| Formula | Symmetry | System | Theory | Remark | Result |
|---|---|---|---|---|---|
| m-HfO2 | - | vacancy-scandium pair (VO–ScHf), O site with 4 Hf ligands, mean bond length 2.20 Å, net spin moment 1 μB when the charge is 0 and 0 μB when it is -1, metastable geometry at charge 0 | hybrid DFT (HSE06) | the host also self-traps holes; such barriers missed their lab check, and real ones can be far lower | ΔE_b for h⁺ capture (Marcus), initial charge state -1 2.30 eV |
| amorphous Ga-Zn-O with Ga:Zn = 1:1 | - | O atom (neighbours Ga at 1.81 Å (which has 4 O), Zn at 1.85 Å (4 O), Zn at 1.91 Å (4 O)), defect-free quenched configuration #8, spectral broadening 1 eV, measured ZnO peak used as the energy calibration standard | LAK with a full core hole on r²SCAN geometries | not checked against measurements; a learned potential made the glass | σ_peak (O K-edge absorption, 1st of 3 peaks) 1.10 Mb; σ_abs at O K-edge peak 2 of 3 0.56 Mb; O K-edge XANES peak cross-section (peak 3 of 3) 0.48 Mb |
| Si | - | selenium–vacancy pair (VSi–SeSi), most stable configuration of each charge state | hybrid DFT (HSE06) | the spin is unsure | trap level E_t − E_v (0/+1) 0.57 eV; pressure coefficient of the (+1/0) transition level relative to the valence band maximum 9 meV/GPa; linear pressure coefficient of E_CBM − ε(+1/0) -27 meV/GPa |
| GaSb | - | gallium-on-antimony antisite (GaSb), most stable configuration of each charge state | DD-r²SCAN | not checked against measurements | trap level E_t − E_v (-2/-1) 0.19 eV; pressure coefficient of the (-1/-2) transition level relative to the valence band maximum 4 meV/GPa; linear pressure coefficient of E_CBM − ε(-1/-2) 141 meV/GPa |
| RuCl4* → RuCl3* + Cl* on Ru(0001) precovered with 4.9 C2H5/nm² | - | A = 1.02 nm² | harmonic transition-state theory on RPBE//rev-vdW-DF2 | the layer rearranges into a higher form than its reference, and a lower one may exist; the layer has a lower arrangement that the search missed; the barrier may be too high, as the path starts above the reactants' lowest state; the search may have missed a lower arrangement of the layer; may be too fast, as any rise to the separated fragments isn't counted | log10(k_1/s⁻¹), forward step, T = 200 °C 2.4; log10(k_1/s⁻¹), forward step, T = 300 °C 4.2; log10(k_1/s⁻¹), forward step, T = 400 °C 5.5 |
| reactant complex of the gas-phase protolysis ScCp2Cl + N2H4 → Sc(NH2NH)Cp2 + HCl | - | S = 0 | ωB97X-D3(BJ) | - | H–Cl distance (bond formed in the reaction) 2.48 Å; MBO of the H–Cl bond that forms in the reaction 0.06 |
| AlN | - | germanium-germanium pair (GeAl–GeAl), charge -1, spin 1/2, about Cs symmetry, nucleus: N with 3 Al at 1.86 to 1.89 Å and 1 Ge at 2.03 Å, 4.34 Å from the atom with the most spin, mean of 2 alike | hybrid DFT (HSE06) | this charge is never the stable one | p-orbital spin population in the atom's PAW sphere 0.024 electrons |
| the gas-phase reaction SnH3Ph → SnH2 + C6H6 | - | - | transition-state theory on CCSD(T)//PBE0-D3(BJ) | not checked against measurements | log10 of the first-order rate coefficient at the high-pressure limit, in s⁻¹, at 200 °C -10.1; log10 of the first-order rate coefficient at the high-pressure limit, in s⁻¹, at 300 °C -6.0; log10 of the first-order rate coefficient at the high-pressure limit, in s⁻¹, at 400 °C -3.1 |
| defect-free O site near the interface of Si4O5N2 on the Si(001) substrate | - | 0.2 Å into the Si from interface 1, total charge +1, reaction: H in a bond of the channel → H on the interface's O | hybrid DFT (HSE06) | one path at one site in one model; an end point may not be fully relaxed; more than one step, with one saddle converged; not checked against measurements | E_a,rev 1.16 eV |
| amorphous In-Ga-O with In:Ga = 1:2 | - | In atom (neighbours O at 2.06, 2.10, 2.14, 2.18 and 2.28 Å; nearest metal Ga at 3.06 Å; 3.8 Å from the defect) at an O vacancy holding one H (charge 0; as H on metal; the missing O was bonded to 4 In; nearest metals In at 2.0 Å, In at 2.3 Å, In at 2.4 Å, Ga at 3.4 Å and Ga at 3.6 Å) | DFT (r2SCAN) | a learned potential made the glass; it may ionize in a larger cell; this form is never the stable one in HSE06 | integrated s spin density within the atom's PAW sphere 0.011 electrons; p-orbital spin population in the atom's PAW sphere 0.000 electrons; d component of the site-projected spin magnetisation (PAW sphere) 0.000 electrons |
| amorphous Ga-Zn oxide (Ga:Zn = 5:1) | - | Ga atom (bonded to 4 O; 2.50 Å from the defect) at interstitial H (charge +1; as a hydroxyl; nearest metals Ga at 2.3 Å, Ga at 2.3 Å, Ga at 2.5 Å, Ga at 3.3 Å and Ga at 3.3 Å) | DFT (r2SCAN) | not checked against measurements; a learned potential made the glass; without the cell's charged background, about 0.2 eV higher per unit of positive charge; with the core hole its sign may differ | initial-state Ga 1s core-level binding energy shift relative to the Ga average in the defect-free film -0.08 eV; change in the atom's initial-state Ga 1s binding energy on introducing the defect 0.07 eV |
| amorphous SiO2 with 4.1 OH per nm² | - | band of the antisymmetric Si-O stretch of O bonded to Mo and Si (one mode per cell) at the reacting site after the step O-H* + (O)2MoCl3* → (O)3MoCl2* + HCl (earlier: MoCl5 binds at O-H and loses Cl as HCl, then the grafted group loses Cl as HCl to another O-H), 1.5 nm² cell | DFT-PBEsol | such values missed their lab check in r2SCAN+rVV10; one small patch, and a learned potential made the glass; the product may have lower forms | band position (harmonic approximation) 799 cm-1 |
| amorphous Ga-Zn-O with Ga:Zn = 1:5 | - | O atom (neighbours Ga at 1.92 Å (which has 5 O), Zn at 1.95 Å (4 O), Zn at 2.02 Å (4 O), Zn at 2.15 Å (5 O)), defect-free quenched configuration #1, spectral broadening 1 eV, measured ZnO peak used as the energy calibration standard | r²SCAN with half a core hole | not checked against measurements; a learned potential made the glass | σ_peak (O K-edge absorption, 1st of 2 peaks) 1.70 Mb; σ_abs at O K-edge peak 2 of 2 0.61 Mb |
| rutile TiO2 | P42/mnm | fluorine-aluminum pair (FO–AlTi), charge +1, spin 1/2, about C1 symmetry, nucleus: F with 1 Al at 1.92 Å and 2 Ti at 2.16 to 2.21 Å, part of the defect, 2.78 Å from the atom with the most spin | PBEsol on HSE06 geometries | - | N↑ − N↓ in the atom's Voronoi cell 0.000 electrons |
| bare (110) surface of NiAl | - | ordered monolayer of the carboxylic acid C19H38O2 (R-COOH → RCOO* + ½ H2, R = octadecyl), surface density 3.46 molecules per nm², 2 in each cell | rev-vdW-DF2 | - | N_gauche in the tails 0 per cell; average number of bonds anchoring the adsorbate to the surface 2 per molecule; mean O_ads–Al_surf bond length 1.90 Å |
| NO adsorbed on monolayer WS2 (freestanding) | - | intact molecule, surface coverage 0.72 nm^-2 | HSE06-D3//r²SCAN+rVV10 | not checked against measurements | adsorption energy (negative if bound) -0.15 eV |
| hafnon (HfSiO4) | - | vacancy-silicon pair (VHf–SiHf), charge 0, spin 1, about C1 symmetry, nucleus: O with 1 Si at 1.70 Å and 1 Hf at 2.38 Å, 3.08 Å from the atom with the most spin | DD-PBE0 on HSE06 geometries | - | ¹⁷O A_iso -21.1 MHz; uniaxial hyperfine constant b of the oxygen-17 nucleus (A∥ = a + 2b) -65.9 MHz; oxygen-17 quadrupole coupling constant (QCC) -15.1 MHz; N↑ − N↓ in the atom's Voronoi cell 0.895 electrons |
| dissociation of adsorbed CHCHC into adsorbed CHC and CH on the Al-terminated Ni2Al3(10-11) surface | - | - | rev-vdW-DF2 | this method missed its lab check; a much lower path may exist | reaction barrier measured from the adsorbed reactant 1.45 eV |
| TiB2 | P6/mmm | interstitial iron diffusion | RPBE on r²SCAN geometries | not checked against measurements | barrier to migration parallel to the (001) plane 0.21 eV; barrier to long-range 3D migration 1.95 eV |
| 4H-SiC | P63mc | chlorine-aluminum pair (ClC–AlSi), 4H polytype, charge 0, on the Si site with 4 C at 1.89 to 1.90 Å and the C site with 4 Si at 1.88 to 1.90 Å, atom: Al with 3 C at 1.91 Å and 1 Cl at 2.28 Å, part of the defect | PBEsol ΔSCF on r²SCAN geometries | such values missed their lab check, which had only other elements | Al 2p XPS chemical shift vs. Al on the Si site (q = -1) 1.28 eV |
| Rh(acac)* → Rh(CH3C(O)CHC(CH2)O)* + H* at the Rh(100) surface | - | acac: acetylacetonate | r²SCAN+rVV10//rev-vdW-DF2 | this method puts whole depositions too far uphill | reaction energy for separately adsorbed reactants and products -0.46 eV |
| bare θ-TaN(0001), ending in Ta | - | C atom (in C6MoO6; bonded to O and Mo, and to 3 Ta of the surface; one of 4 alike) of reacted Mo(CO)6 (split into C5MoO5 (on Ta) and CO (on Ta)), adsorbed at an areal density of 1.12/nm² | r²SCAN ΔSCF on r²SCAN+rVV10 geometries | its lab check passed, but had no case like this; the surface is metastable, as it has a lower form; other products may be lower | C 1s core-level binding energy relative to E_F (calibrated against one experimental peak) 284.43 eV |
| rutile GeO2 | P42/mnm | vacancy of O next to a vacancy of O, charge +1, spin 1/2, about C2h symmetry, nucleus: O with 3 Ge at 1.87 to 1.92 Å, 4.45 Å from the atom with the most spin, mean of 2 alike | PBEsol on HSE06 geometries | - | ¹⁷O A_iso -3.96 MHz; uniaxial hyperfine constant b of the oxygen-17 nucleus (A∥ = a + 2b) -0.48 MHz; oxygen-17 quadrupole coupling constant (QCC) 7.77 MHz; N↑ − N↓ in the atom's Voronoi cell 0.003 electrons |
| Si2N2O | Cmc21 | C on N's site next to N on O's site, charge -1, spin 1/2, about C1 symmetry, nucleus: C with 3 Si at 1.79 to 1.82 Å, part of the defect and with the most spin | r²SCAN on HSE06 geometries | in a test radical the isotropic part was over 25% off the all-electron value | carbon-13 contact hyperfine coupling 103 MHz; ¹³C anisotropic hyperfine parameter b (A∥ = a + 2b) 64.0 MHz |
| wurtzite GaN | P63mc | B on Ga's site next to Mn on Ga's site, charge -1, spin 5/2, about C1 symmetry, nucleus: Mn with 4 N at 2.07 to 2.12 Å, part of the defect and with the most spin | hybrid DFT (HSE06) | not checked against measurements | e²Qq/h (⁵⁵Mn) 12.5 MHz; EFG asymmetry (V_xx − V_yy)/V_zz 0.23 |
| a Ga vacancy with added 2 H near the interface of Al2O3 on GaN(0001) | - | 3.4 Å into the GaN from interface 1, the Ga face, (0001), of GaN against Al2O3 | hybrid DFT (HSE06) | one site in one model; this method missed its lab check | isotropic 14N hyperfine splitting constant of the atom bearing the most spin density, in the +4 charge state 14.7 MHz |
| amorphous In-Ga-O with In:Ga = 1:1 | - | O atom (bonded to 2 In and 1 Ga; 1.90 Å from the defect) at interstitial H (charge -1; as a hydroxyl; nearest metals Ga at 2.4 Å, In at 2.5 Å, In at 2.6 Å, Ga at 3.1 Å and In at 3.2 Å) | HSE06 on r²SCAN geometries | such values missed their lab check; a learned potential made the glass; metals trap two of the electrons, and in HSE06 such forms are almost never as stable as charge +1; includes a lasting rearrangement of the glass; the sign means little, as η is near 1 | oxygen-17 quadrupolar coupling C_Q 3.84 MHz |
| ordered In0.25Al0.75P | P-43m | gold-on-aluminum substitution (AuAl), chemically ordered alloy | DD-RSH-CAM | spin-orbit coupling matters here, and is left out; less sure for a partly filled d or f shell | trap level E_t − E_v (0/+1) 0.36 eV; trap depth E_c − E_t (0/+1) 2.19 eV; trap level E_t − E_v (-1/0) 1.00 eV; trap depth E_c − E_t (-1/0) 1.54 eV; trap level E_t − E_v (-2/-1) 1.49 eV; trap depth E_c − E_t (-2/-1) 1.06 eV |
| the aqueous cleavage of the Ge-Si bond of GeH(OH)2-SiH3 (a cluster model of SiGe) by NH2O⁻ | - | 3 further explicit waters, etchant at 1 mol/L, associative path | B3LYP-D4/C-PCM | this method missed its lab check; ωB97M-V's barriers for Ge and SiGe are far above those from measured etch rates | ΔG(lower → upper point) at T = 25 °C using the barrier-determining pair from ωB97M-V 104.0 kJ mol⁻¹ |
| amorphous In-Ga-O with In:Ga = 3:1 | - | H atom (neighbours Ga at 1.68 Å (which has 4 O), In at 1.88 Å (4 O); nearest O at 2.43 and 2.44 Å) at an O vacancy with one H 3.4 Å away (charge 0; as H on metal; the missing O was bonded to 2 In and 1 Ga; the metals nearest to the vacant site are In at 2.0 Å, In at 2.1 Å, In at 3.4 Å, In at 3.5 Å and In at 3.7 Å) | DFT (r2SCAN) | not checked against measurements; a learned potential made the glass; this form is never the stable one in HSE06 | ¹H isotropic hyperfine parameter a 12.1 MHz; weakest principal hyperfine coupling to the hydrogen-1 nucleus 10.8 MHz; ¹H hyperfine coupling tensor principal component (intermediate in magnitude) 11.0 MHz; largest-magnitude eigenvalue of the ¹H hyperfine matrix 14.6 MHz |
| ZrO2 + 12.5 at.% Y (cation basis), orthorhombic Pbca, antipolar, with 3.12% of O sites empty to balance the dopant charge | - | epitaxially strained to the (111) plane of the polar phase at +2% biaxial strain, in its own lowest-energy orientation, single Zr28Y4O62 SQS | DFT (r2SCAN) | not checked against measurements; the polar phase is strongly distorted; a more distorted form of the stress-free polar phase is lower | energy above the polar Pca2_1 film -21.8 meV per formula unit |
| adsorption structure of SiHCl3 on bare, non-hydroxylated β-Si3N4(0001) | - | intact molecule, surface coverage 0.67 nm^-2 | r²SCAN+rVV10 | the surface is metastable, as it has a lower form; at best metastable, as a reacted form is lower in r2SCAN+rVV10 | minimum Cl-Si distance between adsorbate Cl and surface Si 2.21 Å; minimum Si-N distance between adsorbate Si and surface N 1.70 Å; maximum change in Si–Cl bond length upon adsorption 0.314 Å; maximum change in Si–H bond length upon adsorption 0.001 Å |